cubic rubidium hexaiodostannate | PET-MAD-S 1.6 (machine-learned potential) | highest Gamma-point phonon wavenumber of the calculated cell: 159.6 1/cm